r2SCAN meta-GGA predicts that ScZr2N3 (space group P-3m1) has a resistivity at 300 K of a square wire 8 nm wide in r2SCAN, with any correction for spin-orbit coupling of 25.5 μΩ cm, a Drude lifetime of the electrons at 300 K in r2SCAN, with any correction for spin-orbit coupling of 6.6 fs, a phonon-limited resistivity at 77 K by Ziman's formula in r2SCAN, with any correction for spin-orbit coupling of 1.28 μΩ cm, a plasma energy in r2SCAN, with any correction for spin-orbit coupling of 6.61 eV, a rise of the phonon-limited resistivity with temperature at 300 K in r2SCAN, with any correction for spin-orbit coupling of 0.446 % per K and a ratio of the highest to the lowest resistivity by direction of 1.37. r2SCAN meta-GGA predicts that hexagonal ZrP has a resistivity at 300 K of a square wire 8 nm wide in r2SCAN, with any correction for spin-orbit coupling of 45.6 μΩ cm, a Drude lifetime of the electrons at 300 K of 16.3 fs, a phonon-limited resistivity at 77 K by Ziman's formula in r2SCAN, with any correction for spin-orbit coupling of 3.41 μΩ cm, a plasma energy in r2SCAN of 3.21 eV, a rise of the phonon-limited resistivity with temperature at 300 K in r2SCAN, with any correction for spin-orbit coupling of 0.387 % per K and a ratio of the highest to the lowest resistivity by direction in r2SCAN, with any correction for spin-orbit coupling of 1.74.